DFT results

crystal; symmetry; method; remark; total magnetic moment per atom [μ_B/atom]
Cs6EuTe4; P-43m, cubic; GGA-PBE; -; 0.64
CsRb2Na3P2; P3m1, trigonal; LAK; -; 0.00
rock salt cesium chloride; Fm-3m, cubic; optB86b-vdW; -; 0.00
AgCu3Ge4O12; P2/m, monoclinic; r²SCAN; -; 0.00
KFePdF6; F-43m, cubic; r2SCAN+U; -; 0.78
PdSeS; Pca2_1, orthorhombic; r2SCAN+rVV10; -; 0.00
ZnGa2SiSb4; I-4, tetragonal; HSE06+D3; -; 0.00
Ba2ScOsO6; I4/mmm; r²SCAN; -; 0.00
NaUO2Cl2; Amm2; r²SCAN; -; 0.00
Fe2O(PO4); I4_1md, tetragonal; r2SCAN+U; -; 0.00
Li2Ni3GeO6; P2/m; r2SCAN+U; -; 0.00
Mg3Sb2; Ia-3; r2SCAN+rVV10; -; 0.00
EuNi5H4; Cmmm; r²SCAN; the magnetic order is undecided; 0.60
TlZnF3; Pm-3m, cubic; r2SCAN+rVV10; -; 0.00
Ag2ThF6; P-62m, hexagonal; r2SCAN+rVV10; -; 0.00
CsTiF4; P4/nmm; r2SCAN+U; -; 0.00
aluminum tantalate (AlTaO4); Pnc2, orthorhombic; r²SCAN; -; 0.00
Be2H2S3O12; C2, monoclinic; GGA-PBE; -; 0.00
KMg4P3; R-3m, rhombohedral; r²SCAN; -; 0.00
gallium vanadate (GaVO4); I-4, tetragonal; r²SCAN; -; 0.00
Zn2I3Br; C2; r2SCAN+rVV10; -; 0.00
RbCoO2; Pca2_1, orthorhombic; r2SCAN+U; -; 0.00
Rb13Fe4O17; P1, triclinic; r2SCAN+U; the magnetic order is undecided; 0.32
Ag2AuSbTe3; Cc, monoclinic; r2SCAN+rVV10; -; 0.00
K2PtSb2; Cmcm, orthorhombic; r²SCAN; -; 0.00
Ba2TiPoO6; Pmmn; HSE; -; 0.00
Mn3Cr2S8; Imm2, orthorhombic; r²SCAN; -; 0.54
Li4GeO3(O2); P2_1, monoclinic; r²SCAN; -; 0.00
AlICl2; C2/m, monoclinic; r2SCAN+D4; -; 0.00
SrCa2FeTe4Cl; I4/mcm, tetragonal; GGA-PBE; -; 0.00
Cd5Te3Se2; R3m; rev-vdW-DF2; -; 0.00
Ba3Ho4O9; R32; GGA-PBEsol; 4f moments left out; 0.00